First-principles data

Crystal & Symmetry & Case & Functional & Remark & Result \\
\hline
tetragonal Th2Tl & I4/mcm & (110) surface, top layer half a plane of Th, then 2 Tl and, on the other side, top layer half a plane of Th, then 2 Th & DFT-r2SCAN & - & mean surface excess energy per unit area 1.26 J m⁻²; azimuthally averaged mean surface stress (tensile > 0) 1.4 N/m \\
wolframite-type ZnWO4 & - & V_O, site 4g at 0.28 0.39 0.06, in the growth that favours it most & r²SCAN with HSE06 band edges & further charges may be stable & defect formation energy E^f for a mid-gap Fermi level -0.05 eV \\
PdGa5 & I4/mcm & (001) surface, ending in half a plane of Ga over 2 Ga & DFT-r2SCAN & - & surface energy 0.85 J m⁻² \\
tetragonal HfCo2Si2 & I4/mmm & (101) surface, top layer Si, then Co & DFT-r2SCAN & - & tensile surface stress τ averaged over in-plane directions 3.0 N/m \\
monoclinic Ba2Cd(BO3)2 & C2/m & (20-1) surface, top layer O, then B & DFT-r2SCAN & - & Δz of surface O (positive away from the slab center) -0.65 Å \\
tetragonal MgIn2Sn & P4mm & (001) surface, top layer Sn, then Mg & DFT-r2SCAN & - & WF 4.41 eV \\
rhombohedral Sr2Zr7O16 & R-3 & V_Sr migration, ion charge: 2, path: the easiest & r²SCAN on a learned potential's paths & - & migration barrier 1.44 eV \\
zinc blende BAs & - & interstitial Na diffusion, +1 charge state & RPA+ on HSE06's orbitals & this method missed its lab check & activation energy for 3D migration 1.99 eV \\